Formula, Space group, Case, Theory, Remark, Most positive stable charge [e], Lowest value of q among the stable charge states [e]
cubic ordered Ga₀.₂₅Al₀.₇₅P, "P4̄3m, cubic", "Ta interstitial (Taᵢ), chemically ordered alloy", r2SCAN with HSE06 band edges, a lower state may be missing; a charge may not be stable, 3, -1